Computed values

LaNiGe₂ (lanthanum nickel germanide) (Cmcm, orthorhombic) by r2SCAN => near-Fermi-level density of states (DOS, window half-width ≈ 0.4 eV) 0.416 states/eV per atom
V₂Ru₄ZnSi (vanadium ruthenium zinc silicide) (P4/mmm, tetragonal), SL with (m, n) = (1, 1) by r2SCAN => near-Fermi-level density of states (DOS, window half-width ≈ 0.4 eV) 0.215 states/eV per atom